DFT results

MnWO₄ (#63) / r²SCAN (remark: not the ground state) / lattice constant a 5.870 Å / lattice constant b 8.754 Å / lattice constant c 6.601 Å
Cu2TeBr6 (R-3), neutral Br vacancy, 36-atom cell / r2SCAN+D4 / net spin moment of the cell 1 μB / largest spin moment on one atom 0.339 μB
LiH₂N (#15), nanosheet, 3 layers / LDA / mean electron mass 0.55 m_e
alpha-Sn (Fd-3m), (311) surface, 9.9 Å film, hydrogen-capped / PBEsol / ionization energy 4.76 eV
UPtSn (10-10) surface (#189), 6.3 Å film / PBEsol+D3(BJ)-ATM / density of states within about 0.2 eV of the Fermi level 2.490 states/eV per atom / spin polarisation near the Fermi level 71.77 %
UIrGa₅ (#123), substitutional aluminum on the gallium site (12-fold site), 1 in 20 / PBEsol / density of states within about 0.4 eV of the Fermi level 0.834 states/eV per atom
WRh2 (Pnma), (010) surface, 4.3 Å film / SOGGA / work function 4.99 eV
VNbO₄ (100) surface (#35), 9.9 Å film / PBEsol / mean distance to the nearest neighbour 1.872 Å / distance between the film's outermost nuclei 9.099 Å / shortest distance between two atoms 1.701 Å
HfRh₆Al₅ (#65) / PBEsol / density of states within about 0.4 eV of the Fermi level 0.383 states/eV per atom
YHfP₂ (11-20) surface (#166), 7.6 Å film / r²SCAN / density of states within about 0.2 eV of the Fermi level 0.403 states/eV per atom
ceria (CeO₂), (311)-oriented surface, 9.8 Å film / HISS / theoretical band gap 4.29 eV; vs experimental value: bulk CeO2 (Fm-3m): band gap = 3.19 eV
Fe₃Ga₂, (10-11)-oriented slab, about 8 Å thick, with Ru for the outermost Fe / HSE06 (remark: doubtful) / work function 4.33 eV